Simulation summary

DFT (r2SCAN) predicts that H interstitial in low-density amorphous InGaZnO$_4$ (4.75 g/cm³) (mean over O sites bonded to 1 Ga + 2 Zn) (remark: a learned potential made the glass; not checked against measurements) has a relative energy with respect to the average oxygen site, charge +1 of -0.17 eV.